Computed values

Crystal, System, Functional, Mean interatomic distance of the C-Mo bonds to the surface [Å], Mean interatomic distance of the N-Mo bonds to the surface [Å], Mean Bader (QTAIM) charge of a molecule's largest adsorbed fragment [e], "Change in cell dipole moment relative to the uninhibited surface, positive with the positive end outward [e Å]"
"Mo (110), bare", "full inhibitor layer of 1,2,4-triazole (bound by triazole → C2H3N3*), 1.54 nm² cell, 2.6 molecules per nm²", r2SCAN+rVV10, 2.44, 2.14, -2.04, 1.03